DFT results

* AgZnNiF6 (C2/c), (010) surface, ending in Zn over 2 F and NiF2: r2SCAN+U half the trace of the surface stress tensor (tensile positive) -0.1 N/m
* BiAsSe (C2/m), (110) surface, Se termination above BiAs: r2SCAN+rVV10 half the trace of the surface stress tensor (tensile positive) 1.1 N/m
* TiTl2F6 (P-3m1), (0001) surface, Tl termination above 3 F: r2SCAN half the trace of the surface stress tensor (tensile positive) 0.1 N/m
* MnHoSi (Pnma), (101) surface, HoSi termination above Ho: r2SCAN half the trace of the surface stress tensor (tensile positive) 0.8 N/m
* NiYGe (Pnma), (100) surface, Y termination above NiGe: r2SCAN half the trace of the surface stress tensor (tensile positive) 1.4 N/m
* CoNbSi (Pnma), (001) surface, Nb termination above Si: r2SCAN half the trace of the surface stress tensor (tensile positive) 3.1 N/m
* SnC2O4 (C2/c), (10-1) surface, O termination above O and C: r2SCAN+rVV10 half the trace of the surface stress tensor (tensile positive) 0.1 N/m
* PtAgTeO6 (C2/c), (001) surface, half a plane of Ag termination above 3 O: r2SCAN half the trace of the surface stress tensor (tensile positive) -0.6 N/m
* Pt5MgP (P4/mmm), (101) surface, half a plane of Pt termination above Pt and Pt: r2SCAN half the trace of the surface stress tensor (tensile positive) 0.5 N/m
* CuPdBa6 (P-31c), (10-10) surface, half a plane of Ba4Pd2 termination above Ba4Cu: r2SCAN half the trace of the surface stress tensor (tensile positive) 0.1 N/m
* Mn2Sr2O5 (Pbam), (010) surface, O termination above Sr: r2SCAN+U half the trace of the surface stress tensor (tensile positive) -0.6 N/m
* Al2Sr3As4 (C2/c), (101) surface, Al termination above As: r2SCAN+rVV10 half the trace of the surface stress tensor (tensile positive) 0.3 N/m